First-principles data

The removal of one surface atom as ZnBr2(g) on rearranged form of amorphous InGaZnO4 with OH, after replacing 5.2 OH per nm² by Br (1.16 nm² cell) was studied in HSE06//r2SCAN+rVV10 (remark: not checked against measurements; a rebuilt layer, which a real surface needn't reach; an upper bound; one patch of a glass that a learned potential made), where its removal energy at the easiest site found, with any ligands taken from the surface equals 1.99 eV.
Within r2SCAN, interstitial H next to interstitial H in monoclinic HfO2 (P21/c) (net spin 1 μB at charge +1 and 0 μB at charge 0, in a metastable form at charge +1) (remark: one charge is never the lowest (negative U)) is found to have a generalized coordinate change ΔQ, charge states +1/0 of 4.08 amu^½ Å and a maximum ionic displacement between the +1 and 0 charge states of 0.78 Å.
The reaction O-H* + Mo(NMe2)4 → O-Mo(NMe2)3* + HNMe2 (Mo(NMe2)4 = tetrakis(dimethylamido)molybdenum) on amorphous Al2O3 with 7.2 OH/nm² (1.11 nm² cell, gas at 10 Pa) was studied in transition-state theory on optB88-vdW//r2SCAN+rVV10 (remark: r2SCAN+rVV10 missed its lab check on sticking probabilities; a lower path may exist; a lower, reacted state exists; a structure isn't fully relaxed; one patch of a glass that a learned potential made; the slab has a lower form), where its Arrhenius activation energy of the surface reaction starting from the adsorbed state at 250 °C equals 0.13 eV, its log10 k_fwd (k_fwd in s⁻¹, adsorbed reactant) at 250 °C equals 11.4, its common logarithm of the rate coefficient for the reverse process (per second) at 250 °C equals 12.1 and its log10 of the reaction probability per surface collision at 250 °C equals 0.0.
Within B3LYP-D4/C-PCM, the third transition state for Si–O bond cleavage in Si(OH)2F-OSi(OH)3 (SiO2 cluster model) by H3PO4 in water (3 further explicit waters, etchant at 1 mol/L, associative path; at this point: Si-O breaks) is found to have an internuclear distance of the scissile Si–O bond to the leaving group of 2.288 Å and an imaginary-mode frequency ν_i (magnitude) of 104 cm-1.
A surface Ir atom (bonded to 9 Ir, and to Si of the adsorbate; 0.1 Å above the adsorbate-free surface's top heavy atom) beside reacted SiMe3Cl (split into C3H9Si (on Ir) and Cl (on Ir)) on bare Ir(111) (coverage 0.98 per nm²) was studied in r2SCAN on r2SCAN+rVV10 geometries (remark: other products may be lower), where its atoms-in-molecules (AIM) charge on Ir in the ground state equals -0.52 e and its Bader charge of Ir with the core hole (hole charge included) equals -0.64 e.
Within transition-state theory on HSE06-D3(BJ)//r2SCAN+rVV10, the reaction O-Hf(NEt2)3* + H2O + H2O → O-Hf(NEt2)2(OH)* + HNEt2 + H2O (co-reactant's ligand exchange; following O-H* + Hf(NEt2)4 → O-Hf(NEt2)3* + HNEt2; the grafted Hf is bonded to one O and one OH of the surface) on α-cristobalite SiO2(101) with 4.9 Q3 silanols (single Si-OH) per nm² (1.63 nm² cell) (remark: r2SCAN+rVV10 missed its lab check on barriers; a barrierless path may exist; a higher saddle may lie on the way; a lower path may exist) is found to have a log10 k (s⁻¹) for barrier crossing from the adsorbed state, 100 °C of 5.1, a log10 k (s⁻¹) for barrier crossing from the adsorbed state, 200 °C of 6.5, a log10 k (s⁻¹) for barrier crossing from the adsorbed state, 300 °C of 7.4 and a log10 k (s⁻¹) for barrier crossing from the adsorbed state, 400 °C of 8.0.
An H atom (neighbours Zn at 1.64 Å (which has 3 O), Zn at 1.73 Å (3 O); nearest O at 2.65 and 2.77 Å) at an O vacancy holding one H (charge 0; as H on metal; the missing O was bonded to 1 In and 3 Zn; nearest metals Zn at 2.0 Å, Zn at 2.2 Å, Zn at 2.3 Å, In at 2.4 Å and Zn at 2.7 Å) in amorphous oxide of In and Zn in the atomic ratio 1:2 was studied in HSE06 on r2SCAN geometries (remark: not checked against measurements; a learned potential made the glass; it may ionize in a larger cell; this form is never the stable one in HSE06), where its ¹H Fermi contact hyperfine coupling equals 25 MHz, its smallest-magnitude eigenvalue of the ¹H hyperfine matrix equals 21.2 MHz, its middle eigenvalue of the ¹H hyperfine matrix (ordered by magnitude) equals 21.5 MHz and its strongest principal hyperfine coupling to the hydrogen-1 nucleus equals 32.2 MHz.
Within optB88-vdW//PBE0-D3(BJ), the gas-phase reaction Ir(acac)(cod) → Ir(cod) + acac (acac: acetylacetonate, cod: 1,5-cyclooctadiene) (remark: not checked against measurements) is found to have a ΔH_rxn at 298 K of 475.5 kJ mol⁻¹.
water-induced Si–H scission in the Si model cluster Si(SiH3)2(OH)-H under aqueous conditions (3 further explicit waters, in pure water, associative path) was studied in LC-ωPBE-D3(BJ)/SMD//B3LYP-D4 (remark: this method missed its lab check), where its ΔG(separated reactants → reactant complex) at 25 °C equals 10.4 kJ mol⁻¹, its Gibbs free energy of the intermediate (adduct) relative to the separated reactants at 25 °C equals 97.7 kJ mol⁻¹, its free energy of the second transition state (Si–H bond breaking and hydrogen transfer) with respect to the isolated reactants at 25 °C equals 100.5 kJ mol⁻¹ and its Gibbs free energy of the product complex relative to the separated reactants at 25 °C equals -56.6 kJ mol⁻¹.
An O atom (neighbours Ga at 1.84 Å (which has 5 O), Zn at 1.89 Å (4 O), Zn at 1.90 Å (3 O); 2.58 Å from the defect) at an O vacancy holding two H (charge +1; as two H on metals; the missing O was bonded to 2 Ga and 2 Zn; nearest metals Ga at 2.0 Å, Zn at 2.0 Å, Zn at 2.3 Å, Ga at 2.4 Å and Ga at 3.3 Å) in amorphous Ga-Zn oxide (Ga:Zn = 5:1) was studied in r2SCAN (remark: a learned potential made the glass; this form is never the stable one in HSE06), where its ¹⁷O isotropic hyperfine coupling constant equals -25.0 MHz, its smallest-magnitude ¹⁷O A-tensor principal component equals -9.1 MHz, its principal value of A(¹⁷O) with the second-largest magnitude equals -9.6 MHz and its principal ¹⁷O hyperfine coupling constant of largest magnitude equals -56.3 MHz.
Within optB86b-vdW on r2SCAN geometries, Pt migration by the vacancy mechanism in TaC (Fm-3m) (on C's site, paired with a vacancy of C) (remark: not checked against measurements; activation energies built on it missed their lab check) is found to have an activation energy for migration in three dimensions of 3.37 eV and an energy of the highest solute–vacancy exchange transition state above the lowest-energy solute–vacancy pair of 2.90 eV.
The reaction SiH2Cl2(g) → SiHCl2* + H* (dissociative adsorption) at the two atoms of one dimer (bare Si and bare Si) on otherwise H-covered Si(001)-2×1 (2.36 nm² cell) was studied in r2SCAN+rVV10 (remark: this method missed its lab check on barriers), where its E_a from the adsorbed state equals 0.11 eV, its saddle-point energy relative to the separated reactants equals -0.23 eV, its barrier for the reverse reaction equals 2.25 eV and its ΔE‡_overall, largest rise from any state to a subsequent one equals 0.11 eV.
the gas-phase dissociation PtBr → Pt + Br was studied in B2GP-PLYP-D3(BJ)//ωB97X-D3(BJ) (remark: not checked against measurements; a ground state's spin is unsure), where its bond dissociation energy at 0 K equals 2.86 eV.
Within r2SCAN+rVV10, Y-substituted Al0.75Sc0.25N in the layered hexagonal phase, kept flat, with Y at 16.7% cation-site occupancy (clamped to the wurtzite phase's (0001) plane at +1% biaxial strain, one quasi-random Al28Sc12Y8N48 cell) is found to have an effective coordination of Al atoms of 3.6, an average bond length of Al of 1.897 Å, an effective coordination of Y atoms of 4.5, an average bond length of Y of 2.202 Å, an effective coordination of Sc atoms of 4.4 and an average bond length of Sc of 2.081 Å.
Interstitial N in 4H-SiC (P63mc) (4H polytype, charge +2, spin 1/2, about Cs symmetry, nucleus: Si with 3 C at 1.83 to 1.86 Å and 1 N at 1.84 Å, 1.84 Å from the atom with the most spin, mean of 2 alike) was studied in r2SCAN on HSE06 geometries, where its net spin within the atom's Voronoi cell equals -0.002 electrons.
Within scalar-relativistic Hartree-Fock, a pair of neutral H and Se atoms in vacuum (lowest electronic state found, relative to the separate atoms) (remark: not checked against measurements) is found to have an E_int at R = 0.05 Å of 6615.9 eV, an E_int at R = 0.07 Å of 4148.8 eV, an E_int at R = 0.1 Å of 2436.9 eV, an E_int at R = 0.125 Å of 1703.1 eV, an E_int at R = 0.15 Å of 1242.6 eV and an E_int at R = 0.2 Å of 713.1 eV.
Within r2SCAN+rVV10, Si-doped monoclinic HfO2 (P21/c) with 6.25% of cation sites substituted (clamped to the polar phase's (001) plane at +2% biaxial strain, in its own lowest orientation, one quasi-random Hf30Si2O64 cell) (remark: not checked against measurements) is found to have a mean strain-clamped static permittivity, electronic plus ionic of 17.2, a static out-of-plane κ at fixed strain, long and twofold axes in the film plane of 19.2, a tr(ε_∞)/3 of 4.48, an ε_min^S (static, smallest principal value) of 14.7, an ε_2^S (static, ε_1^S ≤ ε_2^S ≤ ε_3^S, principal values) of 17.4 and a maximum principal value of the clamped static dielectric tensor (constant strain) of 19.5.
Within LC-ωPBE-D3(BJ)/SMD//B3LYP-D4, the aqueous cleavage of the Si-N bond of Si(NH2)2F-NHSiH3 (a cluster model of silicon nitride) by HF2⁻ (4 further explicit waters, etchant at 1 mol/L, a second alternative to the lowest path found, associative path) (remark: this method missed its lab check; ωB97M-V's Si-N barriers are far below those from measured etch rates) is found to have an effective activation Gibbs energy at 25 °C (maximum rise above the lowest preceding minimum, reactants included) of 52.2 kJ mol⁻¹.
Within ωB97X-D3(BJ), gaseous Co(CO)2(NO)(NH3)⁻ (doublet, anion of: amminedicarbonyl(nitrosyl)cobalt) (remark: the ion is at best metastable) is found to have a Hirshfeld atomic charge of Co of -0.12 e, a Hirshfeld charge q(CO) of each carbonyl ligand of -0.28 e, a Hirshfeld charge on the nitrosyl ligand of -0.45 e, a net Hirshfeld charge on coordinated NH₃ of 0.12 e, a Hirshfeld N_α − N_β for the Co atom of -0.93 and a ρ_spin per CO ligand (Hirshfeld) of 0.20.
Within r2SCAN, tetragonal Li2LaTa2O7 (No. 139) is found to have a unit-cell edge length a of 3.970 Å and a unit-cell edge length c of 18.249 Å. In the lab, it shows a = 3.925, c = 19.089 Å (Ruddlesden-Popper n=2).
Within optB88-vdW//rev-vdW-DF2, *Ti(N(CH3)2)2Cl2 + *AlH3 → *Ti(N(CH3)2)2Cl + *AlH3Cl on Al3Ti(110) (Al-terminated) (remark: the same calculation in rev-vdW-DF2 missed its lab check) is found to have an E_TS − E_IS, with the reactants adsorbed separately as the initial state of 0.76 eV.
the gas-phase dissociative electron attachment e⁻ + TeO2Br2 → TeO2Br⁻ + Br was studied in ωB97M-V//ωB97X-D3(BJ) (remark: not checked against measurements), where its 0 K thermochemical limit for the reaction equals -2.83 eV.
Within ωB97X-D3(BJ), gaseous B(CF3)Cl2 (name: dichloro(trifluoromethyl)borane) is found to have an internuclear separation R(B–C) of 1.620 Å, a r(B-Cl) (center to ligand) of 1.724 Å, a C–B–Cl interatomic angle of 119 ° and a ∠Cl–B–Cl of 122 °.
Within ωB97M-V//PBE0-D3(BJ), the gas-phase reaction SiH3Me + H2O → SiH3(OH) + CH4 (remark: not checked against measurements; the barrier from the reactants' complex may be much higher) is found to have a one-step activation enthalpy at 298 K relative to the separated reactants of 187.5 kJ mol⁻¹, a Gibbs free energy of activation at 298 K and 1 bar (one step, relative to separated reactants) of 228 kJ mol⁻¹, a Gibbs free energy of activation at 500 K and 1 bar (one step, relative to separated reactants) of 256 kJ mol⁻¹ and a Gibbs free energy of activation at 700 K and 1 bar (one step, relative to separated reactants) of 284 kJ mol⁻¹.
Within r2SCAN, an O atom (bonded to 2 In and 1 Ga; 2.77 Å from the defect) at interstitial H (charge -1; as H on metal; nearest metals Zn at 1.7 Å, Zn at 1.7 Å, In at 2.5 Å, Ga at 3.0 Å and Zn at 3.2 Å) in amorphous oxide with a metal composition of In:Ga:Zn = 2:1:1 (remark: not checked against measurements; a learned potential made the glass; usually not the lowest form at this charge; without the cell's charged background, about 0.2 eV higher per unit of positive charge; with the core hole its sign may differ) is found to have an initial-state chemical shift of the O 1s binding energy from its mean in the defect-free film of -0.49 eV and an initial-state O 1s core-level shift (CLS) from the same atom's binding energy in the pristine structure of -0.20 eV.
Within ωB97M-V//ωB97X-D3(BJ), gaseous GeClI2 (name: chlorodiiodogermyl radical) is found to have a contribution of iodine 5p atomic orbitals to the molecular orbital that loses an electron on vertical ionization of 43 %, a contribution of germanium 4p atomic orbitals to the molecular orbital that loses an electron on vertical ionization of 24 %, a contribution of germanium 4s atomic orbitals to the molecular orbital that loses an electron on vertical ionization of 19 %, a contribution of chlorine 3p atomic orbitals to the molecular orbital that loses an electron on vertical ionization of 11 % and an RMS radius of the orbital vacated by vertical ionization of 2.3 Å.
gaseous PdI⁺ (triplet, cation of: palladium monoiodide) was studied in PBE0-D3(BJ)//ωB97X-D3(BJ) (remark: the singlet is spin-contaminated, so the true gap is probably about twice this; a ground state's spin is unsure), where its E_el(S = 0) − E_el(S = 1) equals 0.10 eV.
A Hf atom (in Cl3Hf; bonded to 3 Cl, and to 2 O of the surface) of the adsorbed product of the step HfCl4 → HfCl3* + Cl* on bare monoclinic ZrO2(-111) (coverage 0.75 per nm²) was studied in PBEsol ΔSCF on r2SCAN+rVV10 geometries (remark: its lab check passed, but had no case like this; its calibration, in a metal, may not carry over; the product may have lower forms; less sure for a transition metal in a compound), where its Hf 4f7/2 XPS peak position on a binding-energy scale zeroed at the adsorbate-free surface's vacuum level and calibrated with one measured line equals 21.74 eV.
Within scalar-relativistic r2SCAN, a pair of neutral Os and Pb atoms in vacuum (lowest electronic state found, spin-unrestricted) is found to have a mean-square total spin ⟨S²⟩ at a distance of 1 Å of 0.00, a mean-square total spin ⟨S²⟩ at a distance of 1.1 Å of 0.00, a mean-square total spin ⟨S²⟩ at a distance of 1.2 Å of 0.00, a mean-square total spin ⟨S²⟩ at a distance of 1.3 Å of 0.00, a mean-square total spin ⟨S²⟩ at a distance of 1.4 Å of 0.00 and a mean-square total spin ⟨S²⟩ at a distance of 1.5 Å of 0.00.
Within harmonic transition-state theory on RPBE//rev-vdW-DF2, the reaction Rh(cyclo[CH2CH2CHCHCH2CHCHCH])(EtCp)* → Rh(EtCp)* + cyclo[CH2CH2CHCHCH2CHCHCH]* on Rh(111) (remark: DFT didn't follow the whole path) is found to have a log10 of the forward rate constant in s⁻¹ at 200 °C of 0.1, a log10 of the forward rate constant in s⁻¹ at 300 °C of 2.3, a log10 of the forward rate constant in s⁻¹ at 400 °C of 3.9 and a log10 k_b (s⁻¹ per site, unit coverages) at 300 °C of -5.5.
Within transition-state theory on HSE06-D3(BJ)//r2SCAN+rVV10, RuO4 adsorbed on a full inhibitor layer of methanesulfonic acid (bound by MeSO3H + NH2* → CH3SO3* + NH3; 3.4 per nm²) on amorphous Si3N4, surface groups: 4.3 NH2/nm² + 4.3 NH/nm² (1.16 nm² cell) (remark: not checked against measurements; one patch of a glass that a learned potential made; the slab has a lower form; with estimated vibrations) is found to have an Arrhenius parameter E_a of molecular desorption at 250 °C of 0.49 eV, a base-10 logarithm of the rate constant for desorption of the intact molecule in s⁻¹ at 150 °C of 9.5, a base-10 logarithm of the rate constant for desorption of the intact molecule in s⁻¹ at 250 °C of 10.7 and a base-10 logarithm of the rate constant for desorption of the intact molecule in s⁻¹ at 350 °C of 11.4.
Within DD-PBE0, O interstitial in amorphous In-Ga-Zn-O (In:Ga:Zn = 3:1:2) (at a site where it rests at charge 0 as a peroxide ion, with O bonded to Ga at 1.89 Å, In at 2.25 Å, and O bonded to In at 2.29 Å, In at 2.31 Å, Fermi level at the conduction band minimum, against ½O2) (remark: a learned potential made the glass; not checked against measurements, and a related check on crystals missed; a single hole may be bound too weakly; one site in one model; a lower form of another sort isn't counted) is found to have a charged-state formation energy (q = -1) of 0.58 eV.